Formula; Case; Method; Remark; (+1/0) charge transition level above the a-ZrO2 VBM [eV]; (0/-2) charge transition level above the a-ZrO2 VBM [eV]
interstitial-type O defect near the boundary of non-crystalline ZrO2 on non-crystalline Al2O3; distance to interface 2 = 3.2 Å, in a-ZrO2, CN(O) = 2 at q = +2, CN(Zr) = 3 at q = -2; HISS; "one site in one model; the same calculation in HSE06 missed its lab check"; 1.74; 2.28